DFT results

Task: estimate the transition-state theory on rev-vdW-DF2//r²SCAN+rVV10 result for the reaction O-H* + Hf(NMe2)4 → O-Hf(NMe2)3* + HNMe2 (Hf(NMe2)4 = tetrakis(dimethylamido)hafnium) at a full inhibitor layer of imidazole (bound by imidazole + OH* → C3H3N2* + H2O; 3.3 per nm²), less one molecule per cell, on amorphous HfO2 with 6.7 OH per nm² (1.19 nm² cell, gas at 10 Pa) (remark: not checked against measurements; from a constrained structure, not a true saddle; one patch of a glass that a learned potential made; with estimated vibrations).
Answer: log10(net TOF / s⁻¹) at 150 °C, without competing reactions 3.9, log10(net TOF / s⁻¹) at 250 °C, without competing reactions 2.5 and log10(net TOF / s⁻¹) at 350 °C, without competing reactions 1.2

Task: estimate the transition-state theory on r²SCAN+rVV10 result for the reaction OH* + Si(OH)(OtBu)3 → C12H27O4Si* + H2O (Si(OH)(OtBu)3 = tris(tert-butoxy)(hydroxy)silane) at a full inhibitor layer of (dimethylamino)trimethylsilane (bound by SiMe3(NMe2) + H* → SiC3H9* + C2H7N; 2.8 per nm²) on a-SiO₂ slab with 4.1 surface OH per nm² (1.45 nm² cell, gas at 10 Pa) (remark: not checked against measurements; one patch of a glass that a learned potential made; the slab has a lower form; with estimated vibrations).
Answer: log10(net TOF / s⁻¹) at 150 °C, without competing reactions -27.7, log10(net TOF / s⁻¹) at 250 °C, without competing reactions -23.0 and log10(net TOF / s⁻¹) at 350 °C, without competing reactions -19.9

Task: estimate the transition-state theory on rev-vdW-DF2//r²SCAN+rVV10 result for the reaction TaCl5 → TaCl4* + Cl* at a full inhibitor layer of butanethiol (bound by BuSH → C4H9S* + ½ H2; 5.7 per nm²) on bare Ru(0001) (1.57 nm² cell, gas at 10 Pa) (remark: not checked against measurements; an unconfirmed saddle; the inhibitors move aside, over an unknown barrier; the product can fall back, so it assumes a further step that takes 1 s; with estimated vibrations).
Answer: log10(net TOF / s⁻¹) at 250 °C, without competing reactions -26.2, log10(net TOF / s⁻¹) at 400 °C, without competing reactions -23.4 and log10(net TOF / s⁻¹) at 550 °C, without competing reactions -21.6

Task: estimate the transition-state theory on rev-vdW-DF2//r²SCAN+rVV10 result for the reaction O-[C3H9Si]* + Ru(EtCp)2 → O-Ru(EtCp)* + [C3H9Si]EtCp (Ru(EtCp)2 = bis(ethylcyclopentadienyl)ruthenium) at a full inhibitor layer of (dimethylamino)trimethylsilane (bound by SiMe3(NMe2) + H* → SiC3H9* + C2H7N; 2.8 per nm²), less one molecule per cell, on hydroxylated wurtzite ZnO(0001) (5.6 bridging OH/nm²) (1.44 nm² cell, gas at 10 Pa) (remark: not checked against measurements; from a constrained structure, not a true saddle; the final products' energy is unknown; the polar slab has an unscreened field; with estimated vibrations).
Answer: log10(net TOF / s⁻¹) at 150 °C, without competing reactions -49.7, log10(net TOF / s⁻¹) at 250 °C, without competing reactions -40.5 and log10(net TOF / s⁻¹) at 350 °C, without competing reactions -34.2